DFT results

rev-vdW-DF2 predicts that the splitting of surface-bound SiH$_2$SiH$_2$ into 2 surface-bound SiH$_2$ fragments on silicon-terminated TaSi$_2$(10$\bar{1}$2) (remark: this method missed its lab check; an adsorbate has partly split) has an activation energy from the adsorbed reactant of 0.24 eV. r2SCAN with HSE06 band edges gives Rh on the Si site (Rh$_\text{Si}$) in 4H-silicon carbide (on the 2b site with 4 C neighbours at a mean 1.89 Å) a highest stable defect charge state of 1 e and a lowest stable charge state of -2 e. rev-vdW-DF2 gives a 4-monolayer-thick WS$_2$ film stacked AbA/BcB/AbA/BcB from bottom to top (sites lettered from the bottom, anions in capitals, in an applied vertical field D/ε0, positive upward, atoms held fixed, steps are vacuum above minus below, without the applied field's own drop) (remark: not checked against measurements) an electrostatic potential difference at -2 V/nm (above minus below, excluding the applied field's own drop) of -4220.9 mV, an electrostatic potential difference at -1 V/nm (above minus below, excluding the applied field's own drop) of -2141.0 mV, an electrostatic potential difference at -0.4 V/nm (above minus below, excluding the applied field's own drop) of -893.0 mV, an electrostatic potential difference at 0 V/nm (above minus below, excluding the applied field's own drop) of -60.9 mV, an electrostatic potential difference at 0.4 V/nm (above minus below, excluding the applied field's own drop) of 771.1 mV and an electrostatic potential difference at 1 V/nm (above minus below, excluding the applied field's own drop) of 2019.1 mV. ωB97X-D3(BJ) gives gaseous PHCl (name: chlorohydridophosphorus) a zero-point energy E$_{ZP}$ of 0.240 eV. r2SCAN on r2SCAN+rVV10 geometries predicts that a free-standing (001) film of 6 cation layers cut from polar orthorhombic (Pca21) HfO2 (polar axis c, 1×2 cell, with 3 × (F⁻ added on the positive face and O replaced by F on the negative face) per 52 Å² cell) (remark: not checked against measurements; includes the effect of the field from its faces' net charge; it may have no barrier to the lower form; rough, as the bare film leaves this phase; only metastable) has a formation energy per surface charge pair from the bare film and HF, with H$_2$O as byproduct (negative values are favorable) of -2.250 eV. r2SCAN+rVV10 gives the reaction Si-CH3 + HF → Si-F + CH4 of one molecule with one Si-CH3 bond in organosilicate glass (SiCOH) with CH3/Si = 1/3 (Si$_{30}$C$_{10}$O$_{55}$H$_{30}$ model) (at one 1.84 Å bond picked as typical, with the attacked Si bonded to 3 O and 1 C, and the leaving C to 3 H and 1 Si at angles of 111°, 111° and 111° to the bond, at the transition state) (remark: the glass is a bond-switching model) an attacked-Si Bader charge of 3.21 e, a net atomic charge of the leaving C from Bader analysis of -0.68 e, a Bader charge on the F atom of the molecule of -0.79 e and a Bader charge of the transferred hydrogen of 0.47 e. HSE06 on r2SCAN+rVV10 geometries predicts that C-substituted Pca2₁ HfO$_2$, 3.12% of cation sites (stress-free, one quasi-random Hf31CO64 cell, uniform polarization reversal through the tetragonal structure) (remark: the tetragonal structure is distorted) has a calculated band gap E$_g$ (at the transition state) of 6.11 eV. ωB97M-V//ωB97X-D3(BJ) predicts that the process LaBr(g) + e⁻ → La(g) + Br⁺(g) + 2e⁻ (remark: not checked against measurements; includes a large, rough spin-orbit shift; a ground state's spin is unsure; spin-contaminated; an atom's spin-orbit lowering may be too small) has a thermochemical threshold E$_{th}$(0 K) of 16.08 eV. PBE0-D3(BJ)//ωB97X-D3(BJ) gives the gas-phase dissociative ionization e⁻ + EtSH → CH2SH⁺ + CH3 + 2 e⁻ (parent molecule: ethanethiol) (remark: not checked against measurements) a thermochemical threshold E$_{th}$(0 K) of 11.12 eV. RPBE//rev-vdW-DF2 predicts that the reaction Co(Me-amd)* + H* → Co* + HMe-amd* on Al/Co-terminated CoAl(110) (HMe-amd: N,N'-dimethylacetamidine, Me-amd: N,N'-dimethylacetamidinate) (remark: may include the slab's own magnetism; the program warned about an electronic state) has an E$_{act}$ vs. separately adsorbed reactants of 1.30 eV. RPBE//r2SCAN+rVV10 gives the reaction PH3(g) → PH2* + H* (dissociative adsorption) at neighbouring atoms of two dimers in one row (bare Ge and bare Ge) on clean Si(001)-(2×1) (2.36 nm² cell) (remark: not checked against measurements; the adsorbed state is at another site) a pre-reaction adsorption energy, negative when bound of -0.68 eV. harmonic transition-state theory on r2SCAN+rVV10//rev-vdW-DF2 gives the reaction CC(CF3)O* → CF3CO* + C* on Rh(111) (remark: the same calculation in rev-vdW-DF2 missed its lab check on barriers; the slab's lower magnetic state isn't used) a log10 of the rate constant of the forward reaction in s⁻¹ at 200 °C of 6.2, a log10 of the rate constant of the forward reaction in s⁻¹ at 300 °C of 7.4, a log10 of the rate constant of the forward reaction in s⁻¹ at 400 °C of 8.2 and a log10 of the reverse reaction rate per site in s⁻¹ at unit coverages and 300 °C of 4.9. HSE06 hybrid DFT gives the C-Ge pair (C$_\text{i}$–Ge$_\text{Si}$) in diamond cubic silicon (charge -1, spin 1/2, about Cs symmetry, nucleus: Si with 4 Si at 2.36 to 2.43 Å, 5.72 Å from the atom with the most spin) (remark: the isotropic part lacks core polarization) a ²⁹Si A-tensor principal component of least magnitude of -68.0 MHz, a ²⁹Si hyperfine parameter A$_2$ (principal values ordered by magnitude) of -68.4 MHz and a ²⁹Si A-tensor eigenvalue of greatest magnitude of -79.4 MHz. PBEsol + Landauer transport predicts that the asymmetric Σ51 (1 $\bar{4}$ 0)/($\bar{1}$0 $\bar{2}$ 7) grain boundary (48.9°) in bcc Mo with an interstitial C atom (site ranked 104 of 123 from the most stable by a learned potential, 0.81 solute atoms per nm²) (remark: the same calculation in r2SCAN missed its lab check on pure metals' clean boundaries) has a solute contribution to the specific grain boundary resistance of -0.007 fΩ m², an area-specific resistance of 0.975 fΩ m², an average reflection probability R for electrons incident from the (1 $\bar{4}$ 0) grain of 56.1 %, an average reflection probability R for electrons incident from the ($\bar{1}$0 $\bar{2}$ 7) grain of 53.9 % and a Landauer conductance per unit cross-sectional area of 0.5638 ×10¹⁵ S/m². optB88-vdW//rev-vdW-DF2 predicts that the reaction RuCp2* → Ru(Cp)* + (Cp)* on Ru(10-15) (remark: the same calculation in rev-vdW-DF2 missed its lab check; DFT didn't follow the whole path) has an activation energy from the adsorbed reactant of 0.21 eV and an apparent activation energy relative to the gas-phase reactant of -3.10 eV. PBE0-D3(BJ)//ωB97X-D3(BJ) predicts that gaseous Zr(CH2Ph)Cl3 (name: (benzyl)trichlorozirconium) (remark: not checked against measurements) has an ionization energy without geometry relaxation of 8.42 eV, an ionization energy (adiabatic, cation rearranged) of 7.51 eV, an EA_vert of 0.87 eV, an AEA (anion rearranges) of 1.38 eV and an E(neutral) − E(anion) at the rearranged anion geometry of 1.80 eV. rev-vdW-DF2 predicts that IrCl(ad) + H(ad) → Ir(ad) + HCl(ad) on IrSi(011) (Si termination, b < a < c) (remark: this method puts whole depositions too far uphill) has a ΔE of reaction with adsorbates at infinite separation of 1.44 eV. PBEsol on r2SCAN+rVV10 geometries gives a free-standing rock-salt (Fm-3m) GaN(110) slab with 3 cation layers (bare) (remark: not checked against measurements) an energy of the crystal that it was cut from relative to the bulk wurtzite (P63mc) phase of 873.2 meV per cation. RPBE on r2SCAN+rVV10 geometries gives one Mo atom on free-standing graphene with a divacancy whose 4 rim atoms are alternately substituted by N and O (remark: not checked against measurements; leaving the opening costs more; a lower state that displaces an atom of the sheet isn't counted) a penetration barrier through the sheet from the most stable site of 1.97 eV. transition-state theory on optB88-vdW//r2SCAN+rVV10 predicts that the reaction C11H19O2* + H2O → Hthd + OH* at a full inhibitor layer of 2,2,6,6-tetramethyl-3,5-heptanedione (enol) (bound by Hthd → C11H19O2* + ½ H2; 1.3 per nm²) on bare W(110) (1.48 nm² cell, gas at 10 Pa) (remark: r2SCAN+rVV10 missed its lab check on layers' densities and losses; a higher saddle may lie on the way) has an Arrhenius activation energy referenced to the adsorbed state at 250 °C of 0.50 eV, a log k (base 10, k in s⁻¹) for the surface reaction from the adsorbed state at 250 °C of 6.5, a log10 of the backward rate constant (s⁻¹) at 250 °C of 12.4 and a log10 of the reactive sticking coefficient at 250 °C of -19.7. r2SCAN meta-GGA predicts that an In atom (bonded to 5 O; 3.73 Å from the defect) at interstitial H (charge +1; as a hydroxyl; nearest metals In at 2.5 Å, In at 2.7 Å, In at 2.8 Å, In at 2.8 Å and In at 2.9 Å) in amorphous In-Zn mixed oxide with a molar In-to-Zn ratio of 5:1 (remark: not checked against measurements; a learned potential made the glass; without the cell's charged background, about 0.2 eV higher per unit of positive charge; with the core hole its sign may differ) has an In 1s XPS binding energy shift (initial-state approximation) referenced to the mean of all In sites in the defect-free film of 0.01 eV and an initial-state indium 1s core-electron binding energy minus that of the same atom without the defect of -0.03 eV. r2SCAN meta-GGA predicts that Hf on the Zn site (Hf$_\text{Zn}$) in wurtzite zinc oxide (P6$_3$mc, no. 186) (charge +2) has a minimum principal value of the onsite force-constant tensor Φ$_{ii}$ of the hafnium atom of 28.0 eV/Å², a Hf self-force constant in the principal direction of intermediate stiffness of 34.3 eV/Å² and an on-site force constant of Hf along the stiffest direction of 34.3 eV/Å². LAK on r2SCAN geometries gives an O atom (bonded to 3 In and 1 Ga; 2.52 Å from the defect) at an O vacancy holding one H (charge +1; as H on metal; the missing O was bonded to 2 In, 1 Ga and 1 Zn; nearest metals In at 2.0 Å, Zn at 2.2 Å, In at 2.8 Å, Ga at 3.3 Å and Ga at 3.5 Å) in melt-quenched amorphous InGaZnO$_4$ (quench rate 270 K/ps) (remark: such values missed their lab check; a learned potential made the glass; includes a lasting rearrangement of the glass) an electric quadrupole coupling constant C_Q of the O-17 nucleus of -2.09 MHz. harmonic transition-state theory on rev-vdW-DF2 predicts that *CH$_2$CH → *C$_2$H$_2$ + *H on the Al/Ni-terminated NiAl(110) facet (remark: this method missed its lab check on barriers) has a log10 of the rate constant of the forward reaction in s⁻¹ at 200 °C of 8.1, a log10 of the rate constant of the forward reaction in s⁻¹ at 300 °C of 9.0, a log10 of the rate constant of the forward reaction in s⁻¹ at 400 °C of 9.6 and a log10 of the reverse reaction rate per site in s⁻¹ at unit coverages and 300 °C of 5.4.